Relaxed structures from a DFT study of an adlayer of Al(CH3) on Al/Ru-terminated RuAl(110)

They can include metastable forms and reference structures, such as a clean host or a free molecule. Learned potentials proposed many of the starting structures, and made any amorphous part.

A slab (Al40C8H24Ru32), relaxed in rev-vdW-DF2 with the first 32 atoms held:
104
Lattice="10.3674 0 0 -3.4558 9.7744 0 0 0 25" pbc="T T F"
Ru 0.864 1.222 6
Al 3.456 1.222 6
Ru 6.048 1.222 6
Al 8.639 1.222 6
Al 0 3.665 6
Ru 2.592 3.665 6
Al 5.184 3.665 6
Ru 7.776 3.665 6
Ru -0.864 6.109 6
Al 1.728 6.109 6
Ru 4.32 6.109 6
Al 6.912 6.109 6
Al -1.728 8.553 6
Ru 0.864 8.553 6
Al 3.456 8.553 6
Ru 6.048 8.553 6
Al 0 0 8.116
Ru 2.592 0 8.116
Al 5.184 0 8.116
Ru 7.776 0 8.116
Ru -0.864 2.444 8.116
Al 1.728 2.444 8.116
Ru 4.32 2.444 8.116
Al 6.912 2.444 8.116
Al -1.728 4.887 8.116
Ru 0.864 4.887 8.116
Al 3.456 4.887 8.116
Ru 6.048 4.887 8.116
Ru -2.592 7.331 8.116
Al 0 7.331 8.116
Ru 2.592 7.331 8.116
Al 5.184 7.331 8.116
Ru 0.864 1.222 10.206
Al 3.455 1.222 10.237
Ru 6.047 1.222 10.206
Al 8.639 1.222 10.237
Al 0 3.666 10.237
Ru 2.592 3.666 10.206
Al 5.183 3.666 10.237
Ru 7.775 3.666 10.206
Ru -0.864 6.109 10.206
Al 1.728 6.109 10.237
Ru 4.319 6.109 10.206
Al 6.911 6.109 10.237
Al -1.728 8.553 10.237
Ru 0.864 8.553 10.206
Al 3.455 8.553 10.237
Ru 6.047 8.553 10.206
Al 5.165 0.013 12.303
Al 6.929 2.432 12.304
Al 1.709 2.457 12.303
Al 3.473 4.875 12.304
Al 8.621 4.9 12.303
Al 0.017 7.319 12.304
Al 5.165 7.344 12.303
Al -3.439 9.762 12.304
Ru 2.591 0.001 12.409
Ru 7.775 0 12.409
Ru -0.865 2.444 12.409
Ru 4.319 2.444 12.409
Ru 0.863 4.888 12.409
Ru 6.047 4.888 12.409
Ru -2.592 7.331 12.409
Ru 2.591 7.331 12.409
Al 8.788 1.117 14.347
Al 3.303 1.33 14.347
Al 5.332 3.561 14.347
Al -0.153 3.774 14.347
Al 1.876 6.004 14.347
Al 6.759 6.217 14.347
Al -1.58 8.448 14.347
Al 3.303 8.661 14.347
C 9.187 0.836 16.266
C 2.891 1.622 16.261
C 5.73 3.279 16.266
C -0.567 4.065 16.261
C 2.273 5.722 16.267
C 6.347 6.509 16.262
C -1.182 8.167 16.267
C 2.892 8.951 16.262
H 6.389 0.245 16.518
H -0.178 1.213 16.52
H 1.898 1.225 16.518
H 5.715 2.208 16.519
H 2.905 2.695 16.507
H 6.72 3.679 16.53
H 8.795 3.692 16.506
H 2.228 4.655 16.529
H -0.528 5.134 16.516
H 3.277 6.094 16.521
H 5.353 6.113 16.517
H -1.2 7.097 16.521
H 6.36 7.581 16.507
H -0.191 8.565 16.529
H 1.887 8.578 16.509
H 5.691 9.543 16.528
H 3.618 1.129 16.926
H 8.472 1.357 16.921
H 0.141 3.547 16.927
H 4.996 3.775 16.921
H 7.073 6.016 16.926
H 1.559 6.247 16.921
H 3.602 8.432 16.926
H -1.915 8.666 16.921

A slab (Al41C9H27Ru32), relaxed in rev-vdW-DF2 with the first 32 atoms held:
109
Lattice="10.3674 0 0 -3.4558 9.7744 0 0 0 25" pbc="T T F"
Ru 0.864 1.222 6
Al 3.456 1.222 6
Ru 6.048 1.222 6
Al 8.639 1.222 6
Al 0 3.665 6
Ru 2.592 3.665 6
Al 5.184 3.665 6
Ru 7.776 3.665 6
Ru -0.864 6.109 6
Al 1.728 6.109 6
Ru 4.32 6.109 6
Al 6.912 6.109 6
Al -1.728 8.553 6
Ru 0.864 8.553 6
Al 3.456 8.553 6
Ru 6.048 8.553 6
Al 0 0 8.116
Ru 2.592 0 8.116
Al 5.184 0 8.116
Ru 7.776 0 8.116
Ru -0.864 2.444 8.116
Al 1.728 2.444 8.116
Ru 4.32 2.444 8.116
Al 6.912 2.444 8.116
Al -1.728 4.887 8.116
Ru 0.864 4.887 8.116
Al 3.456 4.887 8.116
Ru 6.048 4.887 8.116
Ru -2.592 7.331 8.116
Al 0 7.331 8.116
Ru 2.592 7.331 8.116
Al 5.184 7.331 8.116
Ru 0.839 1.241 10.213
Al 3.437 1.22 10.242
Ru 6.036 1.214 10.175
Ru 2.592 3.664 10.222
Ru 7.777 3.667 10.24
Ru -0.853 6.115 10.181
Al 1.745 6.11 10.239
Ru 4.345 6.09 10.211
Al -1.735 8.557 10.224
Ru 0.864 8.552 10.187
Al 3.466 8.55 10.225
Ru 6.048 8.553 10.2
Al 8.643 1.245 10.259
Al -0.006 3.668 10.275
Al 5.191 3.662 10.274
Al 6.908 6.084 10.257
Al 6.826 2.325 12.228
Al -1.642 5.003 12.249
Al 0.026 0.016 12.276
Al 5.149 0.017 12.255
Al 1.689 2.419 12.298
Al 3.497 4.912 12.291
Al 0.035 7.315 12.26
Al 5.157 7.318 12.273
Ru 4.257 2.426 12.447
Ru 0.931 4.906 12.444
Ru 7.734 7.34 12.389
Ru 2.607 7.38 12.394
Ru -0.879 9.725 12.401
Ru 4.361 9.767 12.4
Ru 9.414 2.54 12.637
Ru 6.138 4.791 12.633
Al 7.754 3.639 14.315
Al -1.508 8.318 14.326
Al 3.219 8.787 14.324
Al 8.914 0.912 14.412
Al 3.328 1.166 14.373
Al 0.316 3.655 14.444
Al 4.849 3.697 14.447
Al 1.865 6.165 14.367
Al 6.641 6.416 14.399
H 6.093 0.821 16.049
H -1.089 6.493 16.102
C -1.047 7.596 16.123
C 2.678 9.495 16.102
C 9.397 0.535 16.292
C 2.924 1.07 16.314
C 7.658 3.488 16.297
C 2.261 6.295 16.31
C 6.156 6.843 16.266
H 0.123 0.428 16.395
C 0.569 3.668 16.409
C 4.56 3.741 16.403
H 5.061 6.839 16.392
H -0.03 7.888 16.419
H 1.681 9.139 16.396
H 2.408 0.144 16.591
H 2.258 1.895 16.592
H 7.207 2.524 16.578
H 2.898 7.155 16.55
H 6.527 7.829 16.559
H 3.506 3.587 16.654
H 1.623 3.792 16.677
H 7.043 4.272 16.747
H 2.798 5.407 16.652
H 5.474 9.393 16.666
H 8.648 3.523 16.759
H 0.044 4.532 16.847
H 3.818 1.144 16.947
H 0.204 2.759 16.898
H 5.11 2.918 16.88
H 4.89 4.677 16.868
H 1.355 6.383 16.925
H -1.723 7.927 16.925
H 3.366 9.236 16.92
H 9.086 1.348 16.96
H 6.571 6.125 16.988

A slab (Al41C9H27Ru32), relaxed in rev-vdW-DF2 with the first 32 atoms held:
109
Lattice="10.3674 0 0 -3.4558 9.7744 0 0 0 25" pbc="T T F"
Ru 0.864 1.222 6
Al 3.456 1.222 6
Ru 6.048 1.222 6
Al 8.639 1.222 6
Al 0 3.665 6
Ru 2.592 3.665 6
Al 5.184 3.665 6
Ru 7.776 3.665 6
Ru -0.864 6.109 6
Al 1.728 6.109 6
Ru 4.32 6.109 6
Al 6.912 6.109 6
Al -1.728 8.553 6
Ru 0.864 8.553 6
Al 3.456 8.553 6
Ru 6.048 8.553 6
Al 0 0 8.116
Ru 2.592 0 8.116
Al 5.184 0 8.116
Ru 7.776 0 8.116
Ru -0.864 2.444 8.116
Al 1.728 2.444 8.116
Ru 4.32 2.444 8.116
Al 6.912 2.444 8.116
Al -1.728 4.887 8.116
Ru 0.864 4.887 8.116
Al 3.456 4.887 8.116
Ru 6.048 4.887 8.116
Ru -2.592 7.331 8.116
Al 0 7.331 8.116
Ru 2.592 7.331 8.116
Al 5.184 7.331 8.116
Ru 0.872 1.228 10.191
Al 3.47 1.226 10.245
Ru 6.073 1.208 10.211
Al -0.003 3.674 10.235
Ru 2.592 3.665 10.202
Al 5.186 3.652 10.238
Ru 7.773 3.661 10.2
Ru -0.883 6.133 10.21
Al 1.711 6.106 10.242
Ru 4.303 6.088 10.162
Al 6.916 6.13 10.248
Ru 0.861 8.55 10.218
Ru 6.054 8.562 10.226
Al 8.639 1.204 10.261
Al -1.735 8.557 10.275
Al 3.466 8.555 10.261
Al -1.695 4.903 12.247
Al 5.099 7.215 12.169
Al 5.205 0.035 12.272
Al 0.082 0.113 12.276
Al 1.741 2.442 12.28
Al 6.887 2.426 12.29
Al 3.443 4.891 12.283
Al -0.03 7.31 12.314
Ru 2.642 0.008 12.445
Ru 4.326 2.471 12.432
Ru 9.466 2.462 12.405
Ru 0.862 4.87 12.419
Ru 6.088 4.878 12.392
Ru 2.549 7.33 12.422
Ru 7.674 7.414 12.607
Ru 4.42 9.687 12.609
Al 0.135 3.539 14.344
Al 5.062 3.817 14.348
Al 5.956 8.415 14.294
Al 3.434 1.316 14.397
Al 8.415 1.494 14.413
Al 7.241 5.771 14.382
Al 1.724 6.057 14.373
Al -1.463 8.525 14.437
Al 3.059 8.675 14.4
C 7.97 5.205 16.126
C 0.487 3.037 16.228
C 4.85 4.37 16.245
H -1.309 5.37 16.163
C 5.695 8.025 16.235
C 2.438 9.09 16.219
H 5.827 0.399 16.344
C 7.913 1.752 16.315
H 7.782 4.137 16.272
C 3.301 1.491 16.369
H 0.277 1.971 16.404
H 6.876 2.124 16.367
H 5.303 5.351 16.441
C 1.695 6.071 16.359
H 4.758 7.482 16.427
C -1.375 8.392 16.412
H 1.446 8.662 16.394
H 1.541 3.201 16.467
H 3.781 4.464 16.486
H 2.329 1.145 16.733
H 3.42 2.527 16.695
H 0.8 6.611 16.71
H 6.513 7.434 16.66
H 1.652 5.07 16.797
H 2.567 6.581 16.788
H -1.577 7.378 16.77
H -0.411 8.711 16.823
H 5.648 8.965 16.805
H 7.927 0.805 16.87
H 4.066 0.905 16.889
H 8.544 2.458 16.86
H -0.109 3.621 16.944
H -2.137 9.053 16.858
H 5.29 3.66 16.961
H 7.532 5.718 16.994
H 3.103 8.712 17.007

A slab (Al41C9H27Ru32), relaxed in rev-vdW-DF2 with the first 32 atoms held:
109
Lattice="10.3674 0 0 -3.4558 9.7744 0 0 0 25" pbc="T T F"
Ru 0.864 1.222 6
Al 3.456 1.222 6
Ru 6.048 1.222 6
Al 8.639 1.222 6
Al 0 3.665 6
Ru 2.592 3.665 6
Al 5.184 3.665 6
Ru 7.776 3.665 6
Ru -0.864 6.109 6
Al 1.728 6.109 6
Ru 4.32 6.109 6
Al 6.912 6.109 6
Al -1.728 8.553 6
Ru 0.864 8.553 6
Al 3.456 8.553 6
Ru 6.048 8.553 6
Al 0 0 8.116
Ru 2.592 0 8.116
Al 5.184 0 8.116
Ru 7.776 0 8.116
Ru -0.864 2.444 8.116
Al 1.728 2.444 8.116
Ru 4.32 2.444 8.116
Al 6.912 2.444 8.116
Al -1.728 4.887 8.116
Ru 0.864 4.887 8.116
Al 3.456 4.887 8.116
Ru 6.048 4.887 8.116
Ru -2.592 7.331 8.116
Al 0 7.331 8.116
Ru 2.592 7.331 8.116
Al 5.184 7.331 8.116
Ru 0.874 1.226 10.186
Al 3.472 1.224 10.244
Ru 6.075 1.207 10.213
Al -0.007 3.669 10.226
Ru 2.592 3.666 10.192
Al 5.19 3.658 10.229
Ru 7.774 3.661 10.2
Ru -0.887 6.131 10.21
Al 1.711 6.109 10.241
Ru 4.305 6.096 10.169
Ru 0.862 8.552 10.221
Ru 6.051 8.558 10.235
Al 8.638 1.2 10.261
Al 6.915 6.133 10.251
Al -1.734 8.557 10.278
Al 3.463 8.552 10.269
Al 5.096 7.214 12.201
Al 5.218 0.029 12.281
Al 0.084 0.115 12.264
Al 1.76 2.429 12.265
Al 6.889 2.427 12.293
Al -1.697 4.9 12.256
Al 3.426 4.901 12.269
Al -0.039 7.31 12.303
Ru 4.334 2.489 12.41
Ru 9.468 2.456 12.398
Ru 0.853 4.849 12.398
Ru 6.09 4.88 12.386
Ru 2.535 7.319 12.441
Ru 2.654 0.015 12.456
Ru 7.679 7.42 12.623
Ru 4.411 9.682 12.628
Al 0.215 3.46 14.328
Al 4.994 3.882 14.33
Al 5.992 8.469 14.306
Al 3.565 1.277 14.386
Al 8.421 1.5 14.413
Al 7.222 5.778 14.39
Al 1.612 6.067 14.368
Al -1.449 8.538 14.448
Al 3.086 8.627 14.434
C 0.754 2.816 16.128
H 0.767 1.712 16.155
C 4.647 4.564 16.165
C 7.835 5.235 16.186
H 4.831 5.651 16.215
C 3.921 1.467 16.332
C 8.03 1.781 16.334
H -1.442 5.359 16.278
C 1.276 5.989 16.324
C 5.89 8.325 16.289
C 2.605 8.796 16.339
H 1.765 3.17 16.367
H 7.595 4.181 16.354
C -1.337 8.475 16.425
H 1.517 8.863 16.436
H 5.004 1.58 16.487
H 6.958 1.997 16.47
H 3.6 4.4 16.452
H 0.626 5.156 16.609
H 3.451 2.368 16.737
H 0.787 6.906 16.668
H 6.399 7.44 16.683
H 4.866 8.328 16.672
H 6.399 9.201 16.721
H 8.591 2.606 16.779
H -1.821 7.59 16.85
H -0.3 8.48 16.778
H 3.032 9.678 16.825
H 8.256 0.883 16.922
H 0.103 3.153 16.946
H 5.273 4.085 16.932
H 2.206 5.884 16.901
H 2.919 7.909 16.905
H -1.818 9.366 16.856
H 3.589 0.631 16.954
H 7.375 5.792 17.013

A slab (Al41C9H27Ru32), relaxed in rev-vdW-DF2 with the first 32 atoms held:
109
Lattice="10.3674 0 0 -3.4558 9.7744 0 0 0 25" pbc="T T F"
Ru 0.864 1.222 6
Al 3.456 1.222 6
Ru 6.048 1.222 6
Al 8.639 1.222 6
Al 0 3.665 6
Ru 2.592 3.665 6
Al 5.184 3.665 6
Ru 7.776 3.665 6
Ru -0.864 6.109 6
Al 1.728 6.109 6
Ru 4.32 6.109 6
Al 6.912 6.109 6
Al -1.728 8.553 6
Ru 0.864 8.553 6
Al 3.456 8.553 6
Ru 6.048 8.553 6
Al 0 0 8.116
Ru 2.592 0 8.116
Al 5.184 0 8.116
Ru 7.776 0 8.116
Ru -0.864 2.444 8.116
Al 1.728 2.444 8.116
Ru 4.32 2.444 8.116
Al 6.912 2.444 8.116
Al -1.728 4.887 8.116
Ru 0.864 4.887 8.116
Al 3.456 4.887 8.116
Ru 6.048 4.887 8.116
Ru -2.592 7.331 8.116
Al 0 7.331 8.116
Ru 2.592 7.331 8.116
Al 5.184 7.331 8.116
Ru 0.874 1.228 10.193
Al 3.47 1.223 10.246
Ru 6.074 1.209 10.211
Al -0.003 3.673 10.233
Ru 2.591 3.663 10.2
Al 5.188 3.654 10.236
Ru 7.773 3.66 10.199
Ru -0.883 6.135 10.211
Al 1.71 6.105 10.241
Ru 4.304 6.089 10.16
Al 6.917 6.13 10.248
Ru 0.86 8.549 10.221
Ru 6.056 8.561 10.227
Al 8.639 1.201 10.259
Al -1.732 8.56 10.28
Al 3.465 8.554 10.261
Al -1.693 4.901 12.245
Al 5.099 7.213 12.167
Al 5.212 0.031 12.268
Al 0.084 0.112 12.278
Al 1.747 2.438 12.287
Al 6.887 2.427 12.294
Al 3.441 4.893 12.273
Al -0.033 7.312 12.324
Ru 4.33 2.477 12.424
Ru 9.463 2.457 12.401
Ru 0.86 4.865 12.416
Ru 6.092 4.88 12.393
Ru 2.547 7.323 12.422
Ru 2.65 0.013 12.459
Ru 7.677 7.416 12.609
Ru 4.417 9.683 12.61
Al 0.136 3.526 14.335
Al 5.032 3.846 14.342
Al 5.952 8.408 14.292
Al 3.522 1.285 14.403
Al 8.421 1.483 14.414
Al 7.251 5.769 14.386
Al 1.724 6.043 14.373
Al -1.492 8.553 14.446
Al 3.06 8.662 14.403
C 8.017 5.214 16.121
C 0.542 2.974 16.193
H 8.015 4.119 16.179
C 4.777 4.437 16.221
H -1.309 5.559 16.218
C 5.715 8.052 16.24
C 2.413 9.029 16.222
C 7.941 1.706 16.327
H 0.408 1.89 16.341
H 4.882 5.53 16.291
H 1.394 8.644 16.33
H 5.843 0.328 16.411
C 3.672 1.468 16.378
H 6.918 2.11 16.399
H 1.591 3.207 16.398
C 1.68 6.035 16.358
C -1.472 8.475 16.428
H 4.685 7.786 16.504
H 3.78 4.179 16.601
H 6.365 7.255 16.616
H 4.627 1.933 16.655
H 0.798 6.591 16.715
H 7.931 0.739 16.845
H 2.885 2.108 16.788
H 1.614 5.032 16.786
H 2.564 6.516 16.795
H -2.039 7.629 16.824
H -0.454 8.397 16.832
H 5.97 8.964 16.804
H -1.908 9.398 16.846
H 3.613 0.516 16.907
H 8.597 2.373 16.894
H -0.06 3.501 16.946
H 5.514 3.994 16.908
H 7.467 5.57 17.004
H 3.011 8.577 17.023

A slab (Al42C10H30Ru32), relaxed in rev-vdW-DF2 with the first 32 atoms held:
114
Lattice="10.3674 0 0 -3.4558 9.7744 0 0 0 25" pbc="T T F"
Ru 0.864 1.222 6
Al 3.456 1.222 6
Ru 6.048 1.222 6
Al 8.639 1.222 6
Al 0 3.665 6
Ru 2.592 3.665 6
Al 5.184 3.665 6
Ru 7.776 3.665 6
Ru -0.864 6.109 6
Al 1.728 6.109 6
Ru 4.32 6.109 6
Al 6.912 6.109 6
Al -1.728 8.553 6
Ru 0.864 8.553 6
Al 3.456 8.553 6
Ru 6.048 8.553 6
Al 0 0 8.116
Ru 2.592 0 8.116
Al 5.184 0 8.116
Ru 7.776 0 8.116
Ru -0.864 2.444 8.116
Al 1.728 2.444 8.116
Ru 4.32 2.444 8.116
Al 6.912 2.444 8.116
Al -1.728 4.887 8.116
Ru 0.864 4.887 8.116
Al 3.456 4.887 8.116
Ru 6.048 4.887 8.116
Ru -2.592 7.331 8.116
Al 0 7.331 8.116
Ru 2.592 7.331 8.116
Al 5.184 7.331 8.116
Al 3.471 1.243 10.229
Ru 6.081 1.199 10.235
Ru 0.876 1.253 10.181
Al 5.168 3.644 10.229
Ru 7.763 3.634 10.182
Ru 2.559 3.689 10.235
Ru -0.885 6.122 10.219
Ru 4.292 6.089 10.181
Al 6.907 6.103 10.247
Ru 6.068 8.54 10.219
Al -1.723 8.558 10.247
Ru 0.891 8.573 10.18
Al 8.653 1.193 10.273
Al -0.013 3.694 10.272
Al 1.696 6.111 10.273
Al 3.488 8.551 10.273
Al 0.095 0.076 12.193
Al 8.544 4.811 12.193
Al 5.142 7.223 12.191
Al 0.042 7.439 12.191
Al 5.227 0.009 12.292
Al 6.909 2.408 12.296
Al 1.732 2.479 12.294
Al 3.412 4.879 12.294
Ru 2.627 0.041 12.397
Ru 4.32 2.443 12.433
Ru 6.012 4.846 12.397
Ru -0.863 2.444 12.454
Ru 2.592 7.332 12.46
Ru -2.592 7.33 12.59
Ru 0.693 5.002 12.684
Ru 4.492 9.662 12.684
Al -0.969 6.163 14.335
Al 6.151 8.497 14.336
Al 3.518 1.223 14.368
Al 8.427 1.505 14.444
Al 0.221 3.383 14.442
Al 5.12 3.663 14.367
Al 6.78 5.949 14.391
Al -1.598 8.711 14.39
Al 2.034 6.009 14.452
Al 3.147 8.659 14.452
H 4.626 6.507 15.666
H 0.553 8.15 15.665
C 5.543 7.088 15.818
C -0.364 7.57 15.817
C 8.139 5.317 15.938
C -2.957 9.34 15.938
H 9.947 0.158 16.086
H 1.263 0.336 16.123
H 7.382 4.539 16.121
H -1.304 4.732 16.083
H -0.019 6.646 16.315
H 5.198 8.014 16.311
C 3.492 1.093 16.376
C 8.079 1.771 16.394
C 0.585 3.124 16.39
C 5.142 3.79 16.375
C 2.394 5.717 16.395
C 2.787 8.974 16.39
H 5.775 0.182 16.499
H 2.902 4.756 16.514
H 7.004 1.663 16.571
H 1.658 3.259 16.562
H 6.121 6.628 16.634
H -0.943 8.033 16.631
H 3.347 0.086 16.782
H 4.431 1.456 16.806
H 2.702 1.727 16.801
H 0.304 2.131 16.757
H 8.385 2.757 16.76
H 5.926 3.149 16.802
H 4.2 3.433 16.802
H 5.296 4.795 16.785
H 8.1 6.027 16.777
H -2.923 8.628 16.775
H 3.026 6.472 16.872
H 2.12 8.251 16.87
H 1.476 5.644 16.997
H 3.704 9.011 16.997
H 8.557 1.033 17.057
H 0.09 3.849 17.054

A slab (Al42C10H30Ru32), relaxed in rev-vdW-DF2 with the first 32 atoms held:
114
Lattice="10.3674 0 0 -3.4558 9.7744 0 0 0 25" pbc="T T F"
Ru 0.864 1.222 6
Al 3.456 1.222 6
Ru 6.048 1.222 6
Al 8.639 1.222 6
Al 0 3.665 6
Ru 2.592 3.665 6
Al 5.184 3.665 6
Ru 7.776 3.665 6
Ru -0.864 6.109 6
Al 1.728 6.109 6
Ru 4.32 6.109 6
Al 6.912 6.109 6
Al -1.728 8.553 6
Ru 0.864 8.553 6
Al 3.456 8.553 6
Ru 6.048 8.553 6
Al 0 0 8.116
Ru 2.592 0 8.116
Al 5.184 0 8.116
Ru 7.776 0 8.116
Ru -0.864 2.444 8.116
Al 1.728 2.444 8.116
Ru 4.32 2.444 8.116
Al 6.912 2.444 8.116
Al -1.728 4.887 8.116
Ru 0.864 4.887 8.116
Al 3.456 4.887 8.116
Ru 6.048 4.887 8.116
Ru -2.592 7.331 8.116
Al 0 7.331 8.116
Ru 2.592 7.331 8.116
Al 5.184 7.331 8.116
Ru 0.871 1.232 10.192
Al 3.472 1.207 10.232
Ru 6.077 1.201 10.224
Ru 2.579 3.647 10.161
Al -0.02 3.676 10.232
Ru 7.754 3.686 10.224
Ru -0.894 6.13 10.223
Ru 4.303 6.085 10.171
Ru 0.891 8.539 10.224
Ru 6.069 8.582 10.202
Al 8.64 1.228 10.27
Al 5.194 3.664 10.254
Al 1.723 6.119 10.254
Al 6.906 6.116 10.274
Al 3.465 8.55 10.274
Al -1.723 8.555 10.27
Al 5.162 7.3 12.066
Al 3.381 4.782 12.171
Al 0.077 0.11 12.267
Al 1.732 2.45 12.27
Al 6.935 2.438 12.268
Al 8.626 4.907 12.28
Al -0.014 7.351 12.267
Al 1.751 9.768 12.28
Ru 2.634 0.01 12.436
Ru 4.34 2.422 12.395
Ru -0.867 2.488 12.436
Ru 0.838 4.9 12.394
Ru 5.959 4.937 12.627
Ru 2.67 7.266 12.626
Ru 7.706 7.395 12.628
Ru 4.404 9.732 12.628
Al 5.927 8.384 14.244
Al 4.238 5.993 14.326
Al 3.335 1.357 14.362
Al 8.639 1.417 14.45
Al 5.425 3.321 14.393
Al 0.168 3.601 14.363
Al 1.324 6.223 14.391
Al 7.291 5.825 14.498
Al -1.548 8.617 14.45
Al 3.06 8.819 14.498
H 3.153 4.454 16.134
C 5.533 7.825 16.14
C 5.973 2.71 16.18
C 3.778 5.353 16.158
H -0.413 6.065 16.239
C 0.556 6.564 16.167
H 5.806 1.634 16.259
C 3.135 1.677 16.312
C 0.53 3.549 16.316
H 0.394 7.627 16.339
C 8.864 1.283 16.424
H 7.03 2.894 16.368
H 8.318 4.425 16.383
C 7.675 5.314 16.374
C -1.761 8.775 16.425
C 2.46 9.02 16.377
H 1.412 9.344 16.395
H 5.957 6.889 16.512
H 4.509 7.898 16.513
H 9.868 0.896 16.649
H 2.126 1.435 16.648
H 3.325 2.719 16.581
H 1.449 4.079 16.578
H 6.092 8.625 16.645
H 0.635 2.525 16.676
H 4.678 5.108 16.736
H 3.233 6.116 16.728
H -2.468 9.583 16.657
H 8.144 0.603 16.886
H 3.826 1.074 16.913
H 8.791 2.246 16.941
H -0.27 4.014 16.906
H 6.754 5.026 16.897
H -2.154 7.861 16.877
H 2.487 8.057 16.903
H -0.832 9.029 16.948
H 5.409 3.182 16.996
H 8.169 6.08 16.98
H 1.172 6.19 16.996
H 3.032 9.736 16.976

A slab (Al42C10H30Ru32), relaxed in rev-vdW-DF2 with the first 32 atoms held:
114
Lattice="10.3674 0 0 -3.4558 9.7744 0 0 0 25" pbc="T T F"
Ru 0.864 1.222 6
Al 3.456 1.222 6
Ru 6.048 1.222 6
Al 8.639 1.222 6
Al 0 3.665 6
Ru 2.592 3.665 6
Al 5.184 3.665 6
Ru 7.776 3.665 6
Ru -0.864 6.109 6
Al 1.728 6.109 6
Ru 4.32 6.109 6
Al 6.912 6.109 6
Al -1.728 8.553 6
Ru 0.864 8.553 6
Al 3.456 8.553 6
Ru 6.048 8.553 6
Al 0 0 8.116
Ru 2.592 0 8.116
Al 5.184 0 8.116
Ru 7.776 0 8.116
Ru -0.864 2.444 8.116
Al 1.728 2.444 8.116
Ru 4.32 2.444 8.116
Al 6.912 2.444 8.116
Al -1.728 4.887 8.116
Ru 0.864 4.887 8.116
Al 3.456 4.887 8.116
Ru 6.048 4.887 8.116
Ru -2.592 7.331 8.116
Al 0 7.331 8.116
Ru 2.592 7.331 8.116
Al 5.184 7.331 8.116
Al 3.455 1.225 10.241
Ru 6.058 1.186 10.191
Ru 0.851 1.26 10.19
Ru 2.592 3.665 10.215
Ru 7.776 3.665 10.228
Ru -0.875 6.145 10.191
Al 1.728 6.106 10.241
Ru 4.332 6.07 10.19
Al 3.473 8.536 10.249
Al -1.745 8.57 10.249
Ru 0.864 8.553 10.205
Ru 6.048 8.553 10.227
Al 8.64 1.223 10.271
Al 5.196 3.643 10.254
Al -0.013 3.688 10.253
Al 6.912 6.108 10.271
Al 0.056 0.145 12.214
Al 6.862 2.289 12.222
Al -1.678 5.041 12.222
Al 5.128 7.186 12.214
Al 5.171 0.016 12.269
Al 1.708 2.447 12.28
Al 3.476 4.884 12.28
Al 0.012 7.315 12.269
Ru 4.293 2.444 12.443
Ru 0.891 4.887 12.443
Ru 2.576 7.337 12.415
Ru -0.848 9.768 12.415
Ru 9.405 2.581 12.585
Ru 6.146 4.75 12.585
Ru 7.668 7.451 12.595
Ru 4.428 9.654 12.595
Al 8.696 1.222 14.432
Al 3.307 1.29 14.357
Al 0.277 3.63 14.441
Al 4.906 3.701 14.441
Al 7.775 3.665 14.371
Al 1.877 6.042 14.357
Al 6.855 6.11 14.433
Al -1.325 8.425 14.384
Al 6.047 8.553 14.355
Al 3.052 8.681 14.384
H 6.308 1.84 15.634
H -1.126 5.496 15.633
C 7.346 2.121 15.838
C 8.204 5.21 15.837
C 9.92 0.175 15.938
C 5.63 7.156 15.938
H -0.114 1.221 16.034
H 5.297 6.11 16.034
H 4.673 7.683 16.088
H -2.946 9.423 16.089
H 7.761 1.198 16.291
C 2.988 1.503 16.319
C 2.196 5.829 16.319
H 7.786 6.129 16.296
C -0.868 8.087 16.305
C 2.592 9.019 16.304
H 5.485 0.185 16.368
H -0.302 7.148 16.371
C 0.179 3.425 16.453
C 5.005 3.907 16.453
H 2.89 2.563 16.578
H 2.294 4.769 16.578
H 2.084 0.985 16.661
H 7.365 2.792 16.704
H 8.191 4.537 16.703
H 3.099 6.349 16.662
H 1.955 8.238 16.727
H -0.233 8.87 16.73
H -0.746 2.932 16.789
H 5.93 4.399 16.788
H 6.242 7.389 16.823
H 5.852 9.718 16.823
H 3.821 1.114 16.924
H 1.01 2.846 16.87
H 4.174 4.487 16.87
H 1.361 6.218 16.923
H 4.982 2.931 16.952
H 0.201 4.401 16.951
H -1.73 7.971 16.985
H 3.453 9.133 16.985
